the aqueous reaction H2O + SiH3Cl → HCl + SiH3(OH), undissociated molecules at 1 mol/L in pure water, no explicit solvent; r2SCAN-D4/SMD//B3LYP-D4 (remark: checked against only a few measurements); change in Gibbs energy on reaction at 25 °C: 5.7 kJ/mol
aqueous reaction B(NH2)2(NHB(OH)2) + H3PO4 → B(NH2)3 + P(O)(OH)2(OB(OH)2), undissociated solutes at 1 mol L⁻¹ in pure water, no explicit solvent molecules; LC-ωPBE-D3(BJ)/SMD//B3LYP-D4 (remark: checked against only a few measurements); change in Gibbs energy on reaction at 25 °C: -18.9 kJ/mol
the aqueous reaction H2O2 + GeHF(SiH3)2 → H2O + GeF(OH)(SiH3)2, undissociated molecules at 1 mol/L in pure water, no explicit solvent; r2SCAN-D4/SMD//B3LYP-D4 (remark: checked against only a few measurements); change in Gibbs energy on reaction at 25 °C: -370.1 kJ/mol
aq. reaction producing Si(OH)3(NH2) + SiF3(OH) from H2O + Si(OH)3(NHSiF3), undissociated solutes at 1 mol L⁻¹ in pure water, no explicit solvent molecules; LC-ωPBE-D3(BJ)/SMD//B3LYP-D4 (remark: checked against only a few measurements); change in Gibbs energy on reaction at 25 °C: -28.2 kJ/mol
the aqueous reaction H2O2 + Ge(OH)3(SiH3) → H2O + Ge(OH)3(OSiH3), undissociated molecules at 1 mol/L in pure water, no explicit solvent; ωB97M-V/SMD//B3LYP-D4 (remark: checked against only a few measurements); change in Gibbs energy on reaction at 25 °C: -444.8 kJ/mol; reaction energy (electronic, no ZPE or thermal corrections): -458.2 kJ/mol
the aqueous reaction HCl + Si(NH2)3(NHSiH3) → SiH3(NH2) + SiCl(NH2)3, undissociated molecules at 1 mol/L in pure water, no explicit solvent; r2SCAN-D4/SMD//B3LYP-D4 (remark: checked against only a few measurements); change in Gibbs energy on reaction at 25 °C: -47.2 kJ/mol
the aqueous reaction H2O2 + GeF(OH)3 → HF + Ge(OH)3(OOH), undissociated molecules at 1 mol/L in pure water, no explicit solvent; PBE0-D3(BJ)/SMD//B3LYP-D4 (remark: checked against only a few measurements; the continuum hydrates HF too weakly); change in Gibbs energy on reaction at 25 °C: 42.7 kJ/mol
the aqueous reaction H2SO4 + SiF2(OH)(OSiH3) → SiF2(OH)(OS(O)2(OH)) + SiH3(OH), undissociated molecules at 1 mol/L in pure water, no explicit solvent; PBE0-D3(BJ)/SMD//B3LYP-D4 (remark: checked against only a few measurements); change in Gibbs energy on reaction at 25 °C: 39.7 kJ/mol
aqueous reaction H2O + [Si(OH)(BH3)(SiH3)2]⁻ → [Si(OH)2(BH3)(SiH3)]⁻ + SiH4, undissociated solutes at 1 mol L⁻¹ in pure water, no explicit solvent molecules; DLPNO-CCSD(T)/CBS//B3LYP-D4 plus ωB97M-V/SMD solvation (remark: checked against only a few measurements); change in Gibbs energy on reaction at 25 °C: -95.8 kJ/mol
the aqueous reaction NH3 + SiH2(SiH3)2 → SiH(NH2)(SiH3)2 + H2, undissociated molecules at 1 mol/L in pure water, no explicit solvent; DLPNO-CCSD(T)/CBS//B3LYP-D4 plus ωB97M-V/SMD solvation (remark: checked against only a few measurements); change in Gibbs energy on reaction at 25 °C: -4.2 kJ/mol
aq. reaction producing SiH3(NH2) + SiF(OH)3 from HF + Si(OH)3(NHSiH3), undissociated solutes at 1 mol L⁻¹ in pure water, no explicit solvent molecules; LC-ωPBE-D3(BJ)/SMD//B3LYP-D4 (remark: checked against only a few measurements; the continuum hydrates HF too weakly); change in Gibbs energy on reaction at 25 °C: -66.6 kJ/mol
the aqueous reaction H2O2 + Zr(OH)3(OSi(OH)3) → Zr(OH)3(OOH) + Si(OH)4, undissociated molecules at 1 mol/L in pure water, no explicit solvent; ωB97M-V/SMD//B3LYP-D4 (remark: checked against only a few measurements); change in Gibbs energy on reaction at 25 °C: 10.5 kJ/mol; reaction energy (electronic, no ZPE or thermal corrections): 11.4 kJ/mol
aqueous reaction H2O2 + H8Si4 (SMILES [SiH2]1[SiH2][SiH2][SiH2]1) → H2O + H8OSi4 (SMILES O1[SiH2][SiH2][SiH2][SiH2]1), undissociated solutes at 1 mol L⁻¹ in pure water, no explicit solvent molecules; ωB97M-V/SMD//B3LYP-D4 (remark: checked against only a few measurements); change in Gibbs energy on reaction at 25 °C: -518.7 kJ/mol; reaction energy (electronic, no ZPE or thermal corrections): -536.5 kJ/mol
aqueous exchange reaction with reactants H3PO4 + Si(OH)3(N(SiH3)2) and products Si(OH)3(OP(O)(OH)2) + SiH3(NHSiH3), undissociated solutes at 1 mol L⁻¹ in pure water, no explicit solvent molecules; r2SCAN-D4/SMD//B3LYP-D4 (remark: checked against only a few measurements); change in Gibbs energy on reaction at 25 °C: -34.7 kJ/mol
aqueous-phase process Si(OH)(NH2)2(NHSiH3) + H3PO4 → SiH3(NH2) + Si(OH)(NH2)2(OP(O)(OH)2), undissociated solutes at 1 mol L⁻¹ in pure water, no explicit solvent molecules; PBE0-D3(BJ)/SMD//B3LYP-D4 (remark: checked against only a few measurements); change in Gibbs energy on reaction at 25 °C: -65.2 kJ/mol
aqueous exchange reaction with reactants H3PO4 + Si(OH)3(OGa(OH)2(H2O)) and products Si(OH)3(OP(O)(OH)2) + Ga(OH)3(H2O), undissociated solutes at 1 mol L⁻¹ in pure water, no explicit solvent molecules; LC-ωPBE-D3(BJ)/SMD//B3LYP-D4 (remark: checked against only a few measurements); change in Gibbs energy on reaction at 25 °C: 17.7 kJ/mol